Calculated properties

3C-silicon carbide, P-for-Si substitution, q = +1, n_def = 1 × 10²⁰ cm⁻³, no scattering by free carriers by HSE06 (partly with r²SCAN force constants) + T-matrix and Boltzmann transport (remark: the same calculation in r2SCAN missed its lab check on dopants that give free carriers; the defect's scattering is probably a little low) → mean phonon-defect scattering rate (2 THz) 0.0042 ns⁻¹, mean phonon-defect scattering rate (3 THz) 0.019 ns⁻¹, mean phonon-defect scattering rate (4 THz) 0.062 ns⁻¹, mean phonon-defect scattering rate (6 THz) 0.52 ns⁻¹, mean phonon-defect scattering rate (8 THz) 3.1 ns⁻¹, mean phonon-defect scattering rate (12 THz) 6.1 ns⁻¹